Calculated properties

Within WC, RuNi in Pm-3m is found to have a calculated band gap of 0.00 eV.
Within HSE03, rutile (TiO2) is found to have a calculated band gap of 3.04 eV. Experiment gives TiO2 (P42/mnm) a band gap of 3.0 eV (rutile, bulk).
Within GGA-PBE, PbSi4C5 in R3m (+2.4% biaxial strain in the (0001) plane, other dimensions held) is found to have a calculated band gap of 0.34 eV.
cubic CdGa2S4 (cadmium gallium sulfide) in #227 was studied in r²SCAN, where its calculated band gap equals 1.94 eV. Experiment gives CdGa2S4 (I-4) a band gap of 3.44 eV (single crystal, photoelectric measurements).
Within r²SCAN, tetragonal CrMnTe2 (chromium manganese telluride) in #123 is found to have a calculated band gap of 0.00 eV.
Within RPBE, tetragonal ordered CdS0.5Se0.5 in #115 is found to have a calculated band gap of 0.80 eV.
trigonal Al5InSb6 (aluminum indium antimonide) in #157 ((0001)-plane biaxial strain: +2%, cell clamped out of plane) was studied in HSE06@PBE, where its calculated band gap equals 1.24 eV.
Within rev-vdW-DF2, hexagonal Cu2In intermetallic in #194 (using the Au2In cell parameters) is found to have a calculated band gap of 0.00 eV.
tetragonal Cs2BaSnI6 (cesium barium tin iodide) in #83 (-1% (001) biaxial strain) was studied in HSE06@PBE, where its calculated band gap equals 2.10 eV.
tetragonal Ba3HfTi2O9 (barium hafnium titanium oxide) in #123 ([001] axis strained uniaxially by +1%) was studied in GGA-PBE, where its calculated band gap equals 1.74 eV.
orthorhombic CsPbF2I in #47 was studied in HSE06@PBE, where its calculated band gap equals 3.78 eV.
orthorhombic ordered VMoGe1.5Si2.5 in #38 (using the Nb2Mo2Ge3Si5 cell parameters) was studied in AM05, where its calculated band gap equals 0.00 eV.
Within HSE06@PBE, tetragonal B2AlSb3 in #119 is found to have a calculated band gap of 0.82 eV.
Within GGA-PBE, rhombohedral ordered ZnSe0.4Te0.6 in #160 is found to have a calculated band gap of 0.49 eV.
Within RPBE+D3, orthorhombic ordered Sn0.25Ge0.25Si0.5O2 in #35 (uniaxially strained by +3.6% along [100], zero transverse strain) is found to have a calculated band gap of 2.15 eV.
tetragonal BaPbTi2O6 (barium lead titanium oxide) in #123 was studied in HSE03, where its calculated band gap equals 2.43 eV.
Within LDA, rhombohedral Au4C2Ge in #160 is found to have a calculated band gap of 0.00 eV.
Within MS2, orthorhombic HfSiO4 in #65 is found to have a calculated band gap of 2.13 eV. Measurements on HfSiO4 (amorphous) find a band gap of 6.0 eV.
Na2CuInP2 in P-4m2 was studied in GGA-PBE, where its calculated band gap equals 0.00 eV.
Within GLLB-SC, rhombohedral Sb2Se2Te in #166 (+2% (0001) biaxial strain) is found to have a calculated band gap of 0.45 eV.
Within HSE06, monoclinic ordered In0.5Ga0.5P0.5As0.5 in #8 is found to have a calculated band gap of 0.83 eV.
Within GGA-PBE, MnP-type CrP (+1.5% (001) biaxial strain) is found to have a calculated band gap of 0.00 eV.
pyrochlore Y2Hf2O7 ([001] axis strained uniaxially by -1%) was studied in r²SCAN, where its calculated band gap equals 3.85 eV.
Within GGA-PBE, monoclinic Ta3NbCN3 in #8 (at 6 gigapascals) is found to have a calculated band gap of 0.00 eV.